{"compound": "Al4Co3Cu", "space_group": "P4/mmm", "method": "WC", "calculated band-gap energy [eV]": 0.0}
{"compound": "HfS3SeTi", "space_group": "Cm", "system": "+5.4% shear strain between [001] and [010]", "method": "HSE06+D3", "calculated band-gap energy [eV]": 0.8}